Calculations on La2ThAlC (P4/mmm, tetragonal) with r2SCAN meta-GGA yield an E_form of -0.28 eV/atom.
With r2SCAN meta-GGA, we obtain for LuTiO3 (Pnma, orthorhombic) an E_form of -3.49 eV/atom.
Calculations on TiPt5Si (Cmcm) with r2SCAN meta-GGA yield an E_form of -0.68 eV/atom.
With r2SCAN meta-GGA, we obtain for CrV3O9 (P63/mmc) an E_form of -2.48 eV/atom.
Calculations on Ti2NbPt6 (Immm) with r2SCAN meta-GGA yield an E_form of -0.88 eV/atom.
With r2SCAN meta-GGA, we obtain for OsSi22O44(PO4) (C2, monoclinic) an E_form of -2.85 eV/atom.
With r2SCAN meta-GGA, we obtain for TiMo2Sn (P4/nmm) an E_form of -0.04 eV/atom.
With r2SCAN+rVV10, we obtain for Zr2Sn3Te2 (Cmcm, orthorhombic) an E_form of -0.59 eV/atom.